{"compound": "ruthenium tungsten oxide Ru2WO6", "space_group": "P321", "method": "r2SCAN+U", "mean atomic volume [Å³/atom]": 11}
{"compound": "TaAg2SbO6", "space_group": "Pbca", "method": "r2SCAN+rVV10", "mean atomic volume [Å³/atom]": 13}
{"compound": "titanium cobalt zinc silicide Ti3Co8ZnSi4", "space_group": "Pm-3m", "method": "DFT-r2SCAN", "mean atomic volume [Å³/atom]": 11}
{"compound": "ZnK2Sb2Te5", "space_group": "P21/m", "method": "HSEsol", "mean atomic volume [Å³/atom]": 34}
{"compound": "magnesium carbide MgC", "space_group": "P-3m1", "method": "r2SCAN+rVV10", "mean atomic volume [Å³/atom]": 16}
{"compound": "AgSc2O6P", "space_group": "P-1", "method": "r2SCAN+rVV10", "mean atomic volume [Å³/atom]": 12}
{"compound": "CoAl3O6", "space_group": "R32", "method": "DFT-r2SCAN", "mean atomic volume [Å³/atom]": 9}
{"compound": "SrYO4B", "space_group": "Pnma", "method": "DFT-r2SCAN", "mean atomic volume [Å³/atom]": 14}
{"compound": "LiAl(SO3)2·10H2O", "space_group": "P1", "method": "r2SCAN+rVV10", "mean atomic volume [Å³/atom]": 8}
{"compound": "PdGaS3", "space_group": "Pnma", "method": "r2SCAN+rVV10", "mean atomic volume [Å³/atom]": 20}
{"compound": "hafnium titanium oxide Hf2TiO6", "space_group": "C2/c", "system": "spin polarisation off", "method": "DFT-r2SCAN", "mean atomic volume [Å³/atom]": 11}
{"compound": "gallium hafnium nitride GaHf3N5", "space_group": "C2/m", "method": "DFT-r2SCAN", "mean atomic volume [Å³/atom]": 12}
{"compound": "lanthanum tungsten molybdenum oxide La4W3MoO14", "space_group": "C2/m", "method": "r2SCAN+U", "mean atomic volume [Å³/atom]": 14}
{"compound": "zirconium titanium manganese silicide ZrTi3Mn6Si2", "space_group": "P3m1", "method": "DFT-r2SCAN", "mean atomic volume [Å³/atom]": 14}
{"compound": "copper magnesium oxide Cu3MgO4", "space_group": "P-43n", "method": "r2SCAN+U", "mean atomic volume [Å³/atom]": 10}
{"compound": "Nb3S4", "space_group": "Pmma", "method": "DFT-r2SCAN", "mean atomic volume [Å³/atom]": 18}